According to HSE06-D3(BJ)//r2SCAN+rVV10, the reaction GaH(g) → GaH* (adsorption of a growth species) on clean AlN(11-20) surface (slab area 1.07 nm² per cell) (remark: not checked against measurements) has an adsorption energy (negative if bound) of -2.76 eV.

According to RPBE + transition-state theory with r2SCAN vibrations, the Sc adatom on Sc/Si-terminated CrB-type ScSi(010) (ideal cut, lowest-energy termination) (remark: the same calculation in r2SCAN missed its lab check on pure metals' adatoms; uses lower magnetic states in which it wasn't relaxed) has a log10[D_d (cm²/s)] across [001] at T = 300 °C of -7.3, a log10 of the surface mass-transport diffusivity δD (cm³/s) at 100 °C across [001], stoichiometric crystal of -51.9, a log10 of the surface mass-transport diffusivity δD (cm³/s) at 300 °C across [001], stoichiometric crystal of -37.0 and a log10 of the surface mass-transport diffusivity δD (cm³/s) at 400 °C across [001], stoichiometric crystal of -32.9.